Computed values

## monoclinic Ti2CdI4 (space group C2/m, No. 12)
SOGGA results
volume: 31 Å³/atom

## Pb3Si3N8 (space group P-6), -0.8% biaxial strain in the (0001) plane
HSE06 results
volume: 14 Å³/atom

## triclinic C6H14N2O10 (space group P-1, No. 2)
PBEsol results
remark: doubtful: it includes the strain energy of another functional's geometry
formation energy: -0.6 eV/atom

## Ti2SnSSe5 (space group Cm)
LDA results
density of states within about 0.2 eV of the Fermi level: 0.366 states/eV per atom

## Ca2SSe (space group I-42d)
PBEsol results
bulk modulus: 38 GPa

## trigonal CdHgZnS3 (space group P3m1, No. 156)
PBEsol results
lattice constant a: 4.009 Å
lattice constant c: 9.950 Å
density: 5.689 g/cm³
mean distance to the nearest neighbour: 2.426 Å

## tetragonal Ni2InBi (space group P4mm, No. 99)
optPBE-vdW results
formation energy: 0.1 eV/atom

## monoclinic Te2SeSO8 (space group Cm, No. 8), -0.5% uniaxial strain parallel to [010]
r2SCAN results
mean electron effective mass: 0.60 m_e